sanguite (KCuCl3) in P2_1/c | r2SCAN+U | quadrupole coupling size (Cu): 69.1 MHz | highest NQR line (Cu): 34.6 MHz
ordered Mg0.75Zn0.25O in P-43m | DFT (r2SCAN) | elastic constant (C11): 160 GPa | elastic constant (C12): 116 GPa | elastic constant (C44): 81.5 GPa